Simulation summary

## Zn2Ge2SbP3 (space group C2)
a calculation of effective masses (r2SCAN on HSE06's structure, without spin-orbit coupling) results
minimum eigenvalue of the hole effective-mass tensor: 0.35 m₀
maximum eigenvalue of the hole effective-mass tensor: 0.40 m₀
energy separation between the highest and second-highest valence bands at the VBM k-point: 0.06 eV
minimum CB to CB+1 separation ΔE_min around the CBM: 0.26 eV
minimum VB1–VB2 splitting over states near the VBM: 0.01 eV
average effective mass of the heavier carrier (r2SCAN): 0.37 m₀

## YInSb2O8 (space group P-31m)
a calculation of effective masses (r2SCAN on HSE06's structure, without spin-orbit coupling) results
minimum eigenvalue of the hole effective-mass tensor: 4.81 m₀
maximum eigenvalue of the hole effective-mass tensor: 14.02 m₀
energy separation between the highest and second-highest valence bands at the VBM k-point: 0.12 eV
minimum CB to CB+1 separation ΔE_min around the CBM: 2.15 eV
minimum VB1–VB2 splitting over states near the VBM: 0.00 eV
abs(E_c↑ − E_c↓): 0.00 eV

## Tl2TeO3 (thallium(I) tellurite) (space group P63)
a calculation of effective masses (r2SCAN on HSE06's structure, without spin-orbit coupling) results
minimum eigenvalue of the hole effective-mass tensor: 0.69 m₀
maximum eigenvalue of the hole effective-mass tensor: 1.39 m₀
energy separation between the highest and second-highest valence bands at the VBM k-point: 0.43 eV
minimum CB to CB+1 separation ΔE_min around the CBM: 0.30 eV
minimum VB1–VB2 splitting over states near the VBM: 0.26 eV

## KSi2N3 (space group P21/c)
a calculation of effective masses (r2SCAN on HSE06's structure, without spin-orbit coupling) results
minimum eigenvalue of the hole effective-mass tensor: 0.48 m₀
maximum eigenvalue of the hole effective-mass tensor: 2.95 m₀
energy separation between the highest and second-highest valence bands at the VBM k-point: 0.46 eV
minimum CB to CB+1 separation ΔE_min around the CBM: 0.74 eV
minimum VB1–VB2 splitting over states near the VBM: 0.39 eV

## K3OCl (space group Pm-3m)
a calculation of effective masses (r2SCAN on HSE06's structure, without spin-orbit coupling) results
minimum eigenvalue of the hole effective-mass tensor: 1.87 m₀
maximum eigenvalue of the hole effective-mass tensor: 1.87 m₀
energy separation between the highest and second-highest valence bands at the VBM k-point: 0.00 eV
minimum CB to CB+1 separation ΔE_min around the CBM: 1.88 eV
minimum VB1–VB2 splitting over states near the VBM: 0.00 eV
average effective mass of the heavier carrier (r2SCAN): 1.87 m₀

## Na2HfWO6 (space group R-3)
a calculation of effective masses (r2SCAN on HSE06's structure, without spin-orbit coupling) results
minimum eigenvalue of the hole effective-mass tensor: 3.93 m₀
maximum eigenvalue of the hole effective-mass tensor: 4.19 m₀
energy separation between the highest and second-highest valence bands at the VBM k-point: 0.07 eV
minimum CB to CB+1 separation ΔE_min around the CBM: 0.00 eV
minimum VB1–VB2 splitting over states near the VBM: 0.00 eV

## ZrNI (zirconium nitride iodide) (space group R-3m)
r2SCAN+D4 results
minimum eigenvalue of the hole effective-mass tensor: 0.53 m₀
maximum eigenvalue of the hole effective-mass tensor: 3.85 m₀
energy separation between the highest and second-highest valence bands at the VBM k-point: 0.00 eV
average in-plane m_h*: 0.53 m₀

## Cs2NiVI6 (space group Fm-3m)
r2SCAN+U results
minimum eigenvalue of the hole effective-mass tensor: 2.72 m₀
maximum eigenvalue of the hole effective-mass tensor: 2.72 m₀
hole DOS mass: 8.97 m₀
energy separation between the highest and second-highest valence bands at the VBM k-point: 0.00 eV
minimum VB1–VB2 splitting over states near the VBM: 0.00 eV
energy separation between the VBM and the opposite-spin valence band edge: 0.01 eV

## NaSbO2 (sodium metaantimonite) (space group C2/c)
a calculation of effective masses (r2SCAN on HSE06's structure, without spin-orbit coupling) results
minimum eigenvalue of the hole effective-mass tensor: 0.78 m₀
maximum eigenvalue of the hole effective-mass tensor: 2.88 m₀
energy separation between the highest and second-highest valence bands at the VBM k-point: 1.25 eV
minimum CB to CB+1 separation ΔE_min around the CBM: 1.41 eV
minimum VB1–VB2 splitting over states near the VBM: 0.87 eV

## CuSH (space group P-3m1)
a calculation of effective masses (r2SCAN on HSE06+D3's structure, without spin-orbit coupling) results
minimum eigenvalue of the hole effective-mass tensor: 0.52 m₀
maximum eigenvalue of the hole effective-mass tensor: 4.40 m₀
energy separation between the highest and second-highest valence bands at the VBM k-point: 0.00 eV
minimum CB to CB+1 separation ΔE_min around the CBM: 1.32 eV
minimum VB1–VB2 splitting over states near the VBM: 0.00 eV
abs(E_c↑ − E_c↓): 0.00 eV

## NbS2Br2 (space group C2/m)
a calculation of effective masses (r2SCAN on HSE06+D3's structure, without spin-orbit coupling) results
minimum eigenvalue of the hole effective-mass tensor: 1.17 m₀
maximum eigenvalue of the hole effective-mass tensor: 9.18 m₀
energy separation between the highest and second-highest valence bands at the VBM k-point: 1.08 eV
minimum CB to CB+1 separation ΔE_min around the CBM: 0.57 eV
minimum VB1–VB2 splitting over states near the VBM: 0.76 eV

## LiCaN (space group Pnma)
a calculation of effective masses (r2SCAN on HSE06's structure, without spin-orbit coupling) results
minimum eigenvalue of the hole effective-mass tensor: 1.33 m₀
maximum eigenvalue of the hole effective-mass tensor: 10.14 m₀
energy separation between the highest and second-highest valence bands at the VBM k-point: 0.25 eV
minimum CB to CB+1 separation ΔE_min around the CBM: 0.66 eV
minimum VB1–VB2 splitting over states near the VBM: 0.03 eV
average effective mass of the heavier carrier (r2SCAN): 2.77 m₀

## PbSnI4 (space group Pmm2)
a calculation of effective masses (r2SCAN on HSE06+D3's structure, without spin-orbit coupling) results
minimum eigenvalue of the hole effective-mass tensor: 0.33 m₀
maximum eigenvalue of the hole effective-mass tensor: 1.01 m₀
energy separation between the highest and second-highest valence bands at the VBM k-point: 0.50 eV
minimum CB to CB+1 separation ΔE_min around the CBM: 0.29 eV
minimum VB1–VB2 splitting over states near the VBM: 0.45 eV
abs(E_c↑ − E_c↓): 0.00 eV

## LaIn3O6 (space group R-3)
a calculation of effective masses (r2SCAN on HSE06's structure, without spin-orbit coupling) results
minimum eigenvalue of the hole effective-mass tensor: 3.84 m₀
maximum eigenvalue of the hole effective-mass tensor: 12.33 m₀
energy separation between the highest and second-highest valence bands at the VBM k-point: 0.17 eV
minimum CB to CB+1 separation ΔE_min around the CBM: 2.56 eV
minimum VB1–VB2 splitting over states near the VBM: 0.00 eV

## RbAgTe (space group Pmma)
a calculation of effective masses (r2SCAN on HSE06+D3's structure, without spin-orbit coupling) results
minimum eigenvalue of the hole effective-mass tensor: 0.41 m₀
maximum eigenvalue of the hole effective-mass tensor: 1.30 m₀
energy separation between the highest and second-highest valence bands at the VBM k-point: 0.89 eV
minimum CB to CB+1 separation ΔE_min around the CBM: 0.56 eV
minimum VB1–VB2 splitting over states near the VBM: 0.55 eV

## hexagonal InGaO3 (space group P63/mmc)
a calculation of effective masses (r2SCAN on HSE06's structure, without spin-orbit coupling) results
minimum eigenvalue of the hole effective-mass tensor: 1.53 m₀
maximum eigenvalue of the hole effective-mass tensor: 4.17 m₀
energy separation between the highest and second-highest valence bands at the VBM k-point: 0.28 eV
smallest r²SCAN direct gap between the first and second conduction bands near the band edge: 1.91 eV
minimum VB1–VB2 splitting over states near the VBM: 0.01 eV

## NaCuHfSe3 (space group Cmcm)
a calculation of effective masses (r2SCAN on HSE06's structure, without spin-orbit coupling) results
minimum eigenvalue of the hole effective-mass tensor: 0.22 m₀
maximum eigenvalue of the hole effective-mass tensor: 39.65 m₀
energy separation between the highest and second-highest valence bands at the VBM k-point: 0.29 eV
minimum CB to CB+1 separation ΔE_min around the CBM: 0.01 eV
minimum VB1–VB2 splitting over states near the VBM: 0.22 eV
average effective mass of the heavier carrier (r2SCAN): 0.55 m₀

## molybdite (molybdic oxide)
r2SCAN+D4 results
minimum eigenvalue of the hole effective-mass tensor: 0.91 m₀
maximum eigenvalue of the hole effective-mass tensor: 15.13 m₀
energy separation between the highest and second-highest valence bands at the VBM k-point: 0.00 eV
average in-plane m_h*: 1.21 m₀

## LiGaGe2O6 (space group R3)
a calculation of effective masses (r2SCAN on HSE06's structure, without spin-orbit coupling) results
minimum eigenvalue of the hole effective-mass tensor: 2.82 m₀
maximum eigenvalue of the hole effective-mass tensor: 3.25 m₀
energy separation between the highest and second-highest valence bands at the VBM k-point: 0.15 eV
minimum CB to CB+1 separation ΔE_min around the CBM: 3.56 eV
minimum VB1–VB2 splitting over states near the VBM: 0.03 eV

## SrCd2O3 (space group P-3m1)
a calculation of effective masses (r2SCAN on HSE06's structure, without spin-orbit coupling) results
minimum eigenvalue of the hole effective-mass tensor: 1.09 m₀
maximum eigenvalue of the hole effective-mass tensor: 1.61 m₀
energy separation between the highest and second-highest valence bands at the VBM k-point: 0.06 eV
minimum CB to CB+1 separation ΔE_min around the CBM: 3.30 eV
minimum VB1–VB2 splitting over states near the VBM: 0.00 eV

## KAcO2 (space group R-3m)
a calculation of effective masses (r2SCAN on HSE06's structure, without spin-orbit coupling) results
minimum eigenvalue of the hole effective-mass tensor: 1.49 m₀
maximum eigenvalue of the hole effective-mass tensor: 6.48 m₀
energy separation between the highest and second-highest valence bands at the VBM k-point: 0.11 eV
minimum CB to CB+1 separation ΔE_min around the CBM: 2.64 eV
minimum VB1–VB2 splitting over states near the VBM: 0.04 eV

## Ba2TaSbO6 (space group R3)
a calculation of effective masses (r2SCAN on HSE06's structure, without spin-orbit coupling) results
minimum eigenvalue of the hole effective-mass tensor: 0.76 m₀
maximum eigenvalue of the hole effective-mass tensor: 1.01 m₀
energy separation between the highest and second-highest valence bands at the VBM k-point: 1.95 eV
minimum CB to CB+1 separation ΔE_min around the CBM: 0.25 eV
minimum VB1–VB2 splitting over states near the VBM: 1.80 eV

## LuCl3 (lutetium(III) chloride) (space group R-3)
a calculation of effective masses (r2SCAN on HSE06+D3's structure, without spin-orbit coupling) results
minimum eigenvalue of the hole effective-mass tensor: 0.74 m₀
maximum eigenvalue of the hole effective-mass tensor: 3.80 m₀
energy separation between the highest and second-highest valence bands at the VBM k-point: 0.26 eV
minimum CB to CB+1 separation ΔE_min around the CBM: 0.06 eV
minimum VB1–VB2 splitting over states near the VBM: 0.16 eV
average effective mass of the heavier carrier (r2SCAN): 1.84 m₀

## LiAlSe2 (lithium aluminum diselenide) (space group I-42d)
a calculation of effective masses (r2SCAN on HSE06's structure, without spin-orbit coupling) results
minimum eigenvalue of the hole effective-mass tensor: 0.93 m₀
maximum eigenvalue of the hole effective-mass tensor: 1.30 m₀
energy separation between the highest and second-highest valence bands at the VBM k-point: 0.18 eV
minimum CB to CB+1 separation ΔE_min around the CBM: 0.18 eV
minimum VB1–VB2 splitting over states near the VBM: 0.11 eV